Compound	System	Theory	Remark	Result
reaction Al(N(CH3)3)* → Al* + N(CH3)3* on Rh(111) precovered with 11.9 AlF per nm²	cell cross-section 1.01 nm^2	optB88-vdW//rev-vdW-DF2	the same calculation in rev-vdW-DF2 missed its lab check on clean surfaces' barriers; the layer rearranges into a higher form than its reference, and a lower one may exist; the search may have missed a lower arrangement of the layer; only an estimate, as no saddle converged	forward barrier E_a,fwd, referenced to the adsorbed reactant 0.35 eV; transition-state energy relative to the separately adsorbed products 0.30 eV
isolated Mg⁰–Ca⁰ atom pair	lowest-lying state found, measured from the free-atom dissociation limit	scalar-relativistic PBE0	not checked against measurements	pair potential V(r) at r = 0.9 Å 103.7 eV; pair potential V(r) at r = 1 Å 73.95 eV; pair potential V(r) at r = 1.1 Å 51.99 eV; pair potential V(r) at r = 1.2 Å 36.09 eV; pair potential V(r) at r = 1.3 Å 25.20 eV; pair potential V(r) at r = 1.4 Å 17.99 eV
gaseous GaCpMe2	name: (cyclopentadienyl)dimethylgallium	binary-encounter-Bethe (BEB) theory on Hartree-Fock orbitals with an ωB97M-V threshold	not checked against measurements	electron-impact total ionization cross section (TICS) at 70 eV 20.0 Å²; electron-impact total ionization cross section (TICS) at 100 eV 19.4 Å²; electron-impact total ionization cross section (TICS) at 200 eV 15.4 Å²; electron-impact total ionization cross section (TICS) at 500 eV 9.19 Å²; electron-impact total ionization cross section (TICS) at 1000 eV 5.65 Å²
peroxo species hosting self-trapped holes (charge state +2) in amorphous In-Ga-Zn-O (cation composition 2:1:3)	on atoms within a few Å of an O site at the top of the valence band, originally bonded to Zn at 1.93 Å, Zn at 1.95 Å, Zn at 2.00 Å, In at 2.52 Å, Fermi level at the conduction band minimum, against the perfect film	HSE06 (relaxed in HSE06)	a learned potential made the glass; not checked against measurements, and a related check on crystals missed; one site in one model	formation energy at charge +2 2.75 eV